We ran CCSD(T)//ωB97X-D3(BJ) on the dissociative attachment of a free electron to GeBr$_{4}$ (gas phase, products GeBr$_{3}$⁻ and Br) (remark: not checked against measurements) and found that its thermochemical threshold energy at 0 K is -0.78 eV.
We ran r2SCAN+rVV10 on one H2 molecule in hydrogenated amorphous silicon nitride (SiN:H) with 20% H (modelled as Si44N62H26) (at one cell's bottleneck, in a ring of 10 Si and 10 N atoms, centred 1.68 Å from the nearest atom of the undisturbed glass, closest contact H to H 1.94 Å) (remark: the glass is a bond-switching model) and found that its length of the hop over the barrier is 5.0 Å, its largest net move of an atom of the glass in the hop over the barrier is 0.2 Å, its barrier of that single hop from its shallower side (at coarser settings) is 0.38 eV and its barrier of that single hop from its deeper side (at coarser settings) is 0.61 eV.
We ran transition-state theory on HSE06-D3(BJ)//r2SCAN+rVV10 on the reaction O-Si(nPr)(OMe)2* + H2O → O-Si(OH)(OMe)2* + C3H8 (co-reactant's ligand exchange; following O-H* + Si(nPr)(OMe)3 → O-Si(nPr)(OMe)2* + MeOH; the grafted Si is bonded to one O of the surface) on hydroxylated (101) surface of α-cristobalite SiO$_{2}$, 4.9 OH nm⁻², all single silanols (slab model with a 1.63 nm² lateral cell) (remark: r2SCAN+rVV10 missed its lab check on barriers; a higher saddle may lie on the way) and found that its log10 of the rate of crossing the barrier in s⁻¹ (from the gas at 1 Torr, per free site, 100 °C) is -22.4, its log10 of the rate of crossing the barrier in s⁻¹ (from the gas at 1 Torr, per free site, 200 °C) is -17.3, its log10 of the rate of crossing the barrier in s⁻¹ (from the gas at 1 Torr, per free site, 300 °C) is -13.9, its log10 of the rate of crossing the barrier in s⁻¹ (from the gas at 1 Torr, per free site, 400 °C) is -11.5, its log10 of the rate constant of crossing the barrier in s⁻¹ (from the adsorbed state, 100 °C) is -18.8 and its log10 of the rate constant of crossing the barrier in s⁻¹ (from the adsorbed state, 200 °C) is -12.2.
We ran RPBE on the Σ3 (111)[1-10] symmetric tilt grain boundary in fcc Rh (pulled along its normal at 0 K with the lateral lattice held, 12-site bicrystal 2.7 Å across at its narrowest with boundaries 13 Å apart, 450 eV cutoff, strain counted from the clean bicrystal's length, tension positive) and found that its normal stress (at 14.25% strain) is 32.9 GPa.
We ran optB88-vdW//rev-vdW-DF2 on MoOBr2 adsorbed on Mo(111) (remark: the same calculation in rev-vdW-DF2 missed its lab check) and found that its adsorption energy (negative if bound) is -6.55 eV and its formation energy (against Mo(s), HBr(g), H2O(g) and H2(g)) is -5.93 eV.
When a single gas-phase pair of neutral Si and Ar atoms (lowest electronic state found, classical scattering, repulsive part of the potential, vs. center-of-mass energy) is calculated with scalar-relativistic MP2 (remark: not checked against measurements), the momentum-transfer cross section (at 100 eV) is 3.36 Å², the momentum-transfer cross section (at 300 eV) is 1.77 Å², the momentum-transfer cross section (at 1000 eV) is 0.766 Å² and the momentum-transfer cross section (at 3000 eV) is 0.323 Å².
When the C$_\text{Ti}$ defect in Pb$_{2}$ZrTiO$_{6}$ (PZT 50/50) (R3m, no. 160) is calculated with r2SCAN (remark: this charge state isn't settled), the distance from the C atom to its nearest neighbour, O (charge +2) is 1.28 Å, the displacement of the C atom from the lattice site (charge +2) is 1.16 Å, the distance from the C atom to its nearest neighbour, O (charge 0) is 1.29 Å, the displacement of the C atom from the lattice site (charge 0) is 1.04 Å, the distance from the C atom to its nearest neighbour, O (charge -2) is 1.40 Å and the displacement of the C atom from the lattice site (charge -2) is 1.49 Å.
We ran r2SCAN+rVV10 on wurtzite Al0.67Sc0.33N with Gd on 12.5% of the cation sites (stress-free, one quasi-random Al26Sc16Gd6N48 cell, lowest unconstrained path found for polarization reversal in 48 formula units) (remark: not checked against measurements) and found that its switching barrier is 53.6 meV per formula unit.
We ran r2SCAN + T-matrix and Boltzmann transport on Ca on Ga's site in ZnInGaO4 (R3m) (ordered model, charge -1, no free-carrier scattering, averaged over directions) (remark: this method missed its lab check on dopants that give free carriers; the defect's scattering is probably a little low; the real, disordered material conducts heat much less well) and found that its threshold defect concentration (lowering the lattice thermal conductivity at 300 K by 10%) is 9e+19 cm⁻³.
When an ordered alloy with zinc at a site fraction x = 1/8 on the aluminum sublattice of AlN (aluminum nitride) (P6$_{3}$mc, no. 186) (hexagonal wurtzite, P3m1-symmetric Al$_{7}$ZnN$_{8}$ cell with no net charge, stretched along [0001], free of lateral and shear stress) is calculated with r2SCAN (remark: not checked against measurements; earlier instabilities weren't tested), the ideal tensile strength (first peak of the true stress) is 40.6 GPa, the engineering tensile strain at the peak stress is 15 % and the change in the ideal tensile strength from the pure host's is -5.0 %.
When a •Si≡O_3 centre near the Si(001)/SiO$_{2}$ interface (model 2) (2.6 Å into the amorphous SiO2 from interface 1, total charge 0, reaction: among the atoms of Si• + HCl, a step that breaks H-Cl and Si-H and forms Si-H and Si-Cl) is calculated with RPBE (remark: one path at one site in one model; a more direct path may be much lower; not checked against measurements), the forward barrier is 1.45 eV and the reverse barrier is 0.48 eV.
We ran scalar-relativistic LDA on a single gas-phase pair of neutral Zr and Ru atoms (b = 0 trajectory on the lowest electronic state found, as a function of relative translational energy) (remark: not checked against measurements) and found that its distance of closest approach (at 1000 eV) is 0.669 Å and its distance of closest approach (at 3000 eV) is 0.4746 Å.
When aqueous dissociation ([BiF(H2O)7]^2+ = [BiF(OH)(H2O)3]^+ + 3 H2O + H^+) is calculated with LC-ωPBE-D3(BJ)/SMD//B3LYP-D4 with no outer waters and a literature proton hydration energy (remark: the same calculation in ωB97M-V/SMD missed its lab check; the method's mean absolute error on like measurements is 4.1 log units), the pKa at 25 °C is -2.2.
When the gas-phase dissociative ionization e⁻ + MoCp2(NH2) → MoCp2⁺ + NH2 + 2 e⁻ is calculated with PBE0-D3(BJ)//ωB97X-D3(BJ) (remark: not checked against measurements), the thermochemical threshold energy at 0 K is 8.05 eV.
We ran r2SCAN+rVV10 on an unsupported w-GaN(11$\bar{2}$0) film (P6_3mc, 11 cation layers) (pristine surface) (remark: this method missed its lab check) and found that its change from the bulk in the spacing between cation layers 1 and 2 (counted from the surface, mean of both faces) is -16.1 %, its change from the bulk in the spacing between cation layers 2 and 3 (counted from the surface, mean of both faces) is 4.1 %, its change from the bulk in the spacing between cation layers 3 and 4 (counted from the surface, mean of both faces) is -1.3 %, its change from the bulk in the spacing between cation layers 4 and 5 (counted from the surface, mean of both faces) is 0.3 % and its change from the bulk in the spacing between cation layers 5 and 6 (counted from the surface, mean of both faces) is -0.2 %.
We ran HSE06 on the polar Pca2₁ phase of HfO$_{2}$ with 9.38 cat.% Cd and compensating vacancies on 4.69% of O sites (σ = 0, Hf$_{29}$Cd$_{3}$O$_{61}$ SQS (one configuration), monodomain, direction 1 = longest axis, direction 3 = +P defined from the fluorite structure) (remark: not checked against measurements) and found that its piezoelectric constant e33 is -0.85 C/m², its piezoelectric constant e31 is -0.56 C/m², its piezoelectric constant e32 is -1.17 C/m², its piezoelectric constant e15 is 0.26 C/m² and its piezoelectric constant e24 is 0.57 C/m².
We ran HSE06 ΔSCF on r2SCAN+rVV10 geometries on a surface Al atom (bonded to F and 4 O, and to F of the adsorbate; 3.3 Å below the adsorbate-free surface's top heavy atom) beside intact adsorbed BF3 on amorphous Al2O3 with 7.2 F per nm² (coverage 0.90 per nm²) (remark: its lab check passed, but had no case like this; one small patch, and a learned potential made the glass; the surface is metastable, as it has a lower form; a bond of the surface opens) and found that its core-level Al 2p3/2 binding-energy shift (relative to the substrate's own line) is 0.36 eV.
We ran rev-vdW-DF2 on SiHCl$_{2}$ on Si-precovered (16.1 nm⁻²), Si-terminated CoSi$_{2}$(111) (slab area 1.12 × 10⁻¹⁴ cm² per cell) (remark: this method missed its lab check on clean surfaces) and found that its formation energy (against HCl(g), SiH4(g) and H2(g)) is -2.35 eV and its change in adsorption energy from the clean surface (positive if weaker) is 0.28 eV.
We ran B3LYP-D4/C-PCM with 12 explicit outer waters on the [TiOCl$_{3}$(OH)]²⁻ anion in water (square pyramidal, singlet) and found that its mean bond length from Ti to Cl is 2.477 Å, its mean bond length from Ti to oxo is 1.647 Å, its mean bond length from Ti to hydroxide is 1.873 Å, its number of hydrogen bonds donated to the outer waters is 1 and its number of hydrogen bonds accepted from the outer waters is 9.
We ran rev-vdW-DF2 on the reaction Ti(Cp)* → Ti(cyclo[CCHCHCHCH])* + H* on Si-terminated C49-TiSi2(021) (axes a < c < b) (remark: this method missed its lab check) and found that its activation barrier from the adsorbed reactant is 2.03 eV.
When phosphorus at the Σ5 (310)[001] symmetric tilt grain boundary in fcc iridium (0.94 nm² per solute atom) is calculated with r2SCAN (remark: not checked against measurements), the free-surface segregation energy from a substitutional site in bulk Ir (negative if bound) (solute left where the cleavage finds it) is -4.06 eV.
When an O vacancy in amorphous Ga-Zn oxide (Ga:Zn = 1:1) (162-atom sample no. 7) is calculated with HISS (remark: a learned potential made the glass; not checked against measurements), the transition level below conduction band (+2/0, between each charge's most stable site) is 0.39 eV.
We ran r2SCAN on Ni substituting for Al at the Σ7 (321)[-111] symmetric tilt grain boundary in CsCl-type NiAl (substituting on the most compressed Al site, one antisite atom per 0.92 nm²) (remark: not checked against measurements) and found that its segregation energy from a substitutional site in bulk NiAl (negative if bound) is -0.45 eV.
We ran HSE06 on diffusion of the O vacancy along the (101) twin boundary in monoclinic HfO2 (q = +2 e) (remark: not checked against measurements; no finite-size charge correction) and found that its migration barrier (along [010]) is 1.34 eV, its migration barrier (along [-101]) is 0.89 eV and its migration barrier in the easiest direction minus the bulk's is 0.05 eV.
When interstitial hydrogen in amorphous indium gallium oxide (In:Ga = 1:5) (180-atom cell, configuration 1, Fermi energy at the conduction band edge, ½H$_{2}$ reference) is calculated with r2SCAN (remark: a learned potential made the glass; not checked against measurements), the formation energy at the most stable site (charge +1) is -0.68 eV and the formation energy at the most stable site (charge -1, counting only the hydride at -1) is 0.68 eV.
We ran ωB97M-V/SMD//B3LYP-D4 on the breaking of the Ga-O bond in a cluster model of Ga$_{2}$O$_{3}$, Ga(OH)$_{2}$(H$_{2}$O)-OGa(OH)$_{2}$(H$_{2}$O), by aqueous H$_{2}$O$_{2}$ along a pathway that preserves the latter's O-O bond (with 3 extra explicit water molecules and 1 M etchant, route where the new group first attaches to the metal) (remark: this method missed its lab check; in ωB97M-V/SMD it lies below a neighboring minimum, so is no barrier from that side; includes the metal's uptake of water; the metal may hold too few waters; forms with a further bridge, which can be much lower, were left out) and found that its Gibbs energy of the first transition state relative to the separated reactants (Ga-O forms, 25 °C) is 15.5 kJ/mol and its Gibbs energy of the second transition state relative to the separated reactants (2 H transfers, 25 °C) is 16.8 kJ/mol.
When H_i at the core of the undissociated screw dislocation in Si (silicon) (Fd$\bar{3}$m, no. 227) (Burgers vector 1/2⟨110⟩, line along ⟨110⟩, core structure: glide set, reconstructed with a double period, one defect per 15.4 Å of line) is calculated with r2SCAN, the distance from H to its nearest atom (at the core, charge +1) is 1.73 Å, the Löwdin charge of H (at the core, charge +1) is -0.09 e, the distance of its best site from the core's centre (charge +1) is 0.6 Å and the excess Voronoi volume of its best site in the clean core (charge +1) is 2.9 %.
We ran r2SCAN on O-vacancy defect near the interface of an amorphous Al$_{2}$O$_{3}$ film on amorphous In$_{3}$GaZn$_{2}$O$_{8}$ (layer: amorphous Al$_{2}$O$_{3}$, distance from interface 2: 3.2 Å, bonded atoms: 3 Al) (remark: one site in one model; shallow levels aren't counted; a nearby site is lower; a lower state of another sort isn't counted; a lower structure may be missing) and found that its stable charge across the gap of amorphous In3GaZn2O8 is 2 e.
When Al(N(CH$_{3}$)$_{2}$)2I/Al$_{3}$Sc(111) (Al/Sc termination) is calculated with detailed balance with unit sticking on optB88-vdW//rev-vdW-DF2 (remark: the same calculation in rev-vdW-DF2 missed its lab check on binding energies; some starts fell apart, so it may be short-lived), the log10 of the desorption rate constant in s⁻¹ (200 °C) is -3.9, the log10 of the desorption rate constant in s⁻¹ (300 °C) is 0.3 and the log10 of the desorption rate constant in s⁻¹ (400 °C) is 3.1.
We ran LAK on r2SCAN geometries on a Zn atom (bonded to 4 O; 3.75 Å from the defect) at interstitial H (charge +1; as a hydroxyl; nearest metals In at 2.6 Å, In at 2.6 Å, In at 2.7 Å, Ga at 2.8 Å and In at 3.0 Å) in amorphous multicomponent oxide with In, Ga and Zn cations in a mole ratio of 4:2:3 (remark: such values missed their lab check; a learned potential made the glass) and found that its quadrupole coupling C_Q of ⁶⁷Zn is -31.9 MHz.
We ran r2SCAN with spin–orbit coupling + Boltzmann transport with a constant mean free path on H$_{5}$Li$_{4}$Rh (I4/mmm, no. 139) (geometry optimized at the r²SCAN level) (remark: not checked against measurements) and found that its transverse orbital magnetoresistance Δρ/ρ (averaged over three axes, with field times mean free path at 100 T nm) is 0.41 %, its transverse orbital magnetoresistance Δρ/ρ (averaged over three axes, with field times mean free path at 1000 T nm) is 18 %, its longitudinal orbital magnetoresistance Δρ/ρ (averaged over three axes, with field times mean free path at 100 T nm) is 0.15 % and its longitudinal orbital magnetoresistance Δρ/ρ (averaged over three axes, with field times mean free path at 1000 T nm) is 4.8 %.
When InGaZnO4 (R3m) with Nb on 25% of the Zn sites (3.1×10²¹ cm⁻³) (crystal with Ga and Zn in separate layers, periodic array of neutral dopants, at the undoped r2SCAN lattice, no spin-orbit coupling) is calculated with TASK on r2SCAN geometries (remark: the same calculation in HSE06 missed its lab check), the optical effective mass along c (undoped host with as many electrons in rigid bands) is 1.07 m_e and the optical effective mass perpendicular to c (undoped host with as many electrons in rigid bands) is 0.549 m_e.